Simulation summary

1. carbon substituting for oxygen together with added hydrogen near the amorphous HfO2/amorphous InGaZn4O7 interface, depth in a-InGaZn4O7 = 6.2 Å, relative to interface 1: DFT-HSE06 (remark: one site in one model; one charge is only metastable; includes a wider rearrangement of the stack; an unsure charge correction; this method missed its lab check) (+5/+4) charge transition level above the a-InGaZn4O7 VBM 4.03 eV
2. oxygen interstitial close to the amorphous Al2O3/amorphous InGaZn4O7 interface, site in a-Al2O3 at 0.1 Å from interface no. 1, bound to 2 O in the +2 state and to 2 Al plus 3 Zn in the -2 state: DFT-HSE06 (remark: one site in one model; the glass itself may hold the carrier; not converged with the cell's size; this method missed its lab check) (+2/0) charge transition level above the a-InGaZn4O7 VBM 0.67 eV, E_CBM(a-InGaZn4O7) − ε(+2/0) 1.80 eV, (+2/0) charge transition level above the a-Al2O3 VBM 0.53 eV, E_CBM(a-Al2O3) − ε(+2/0) 4.90 eV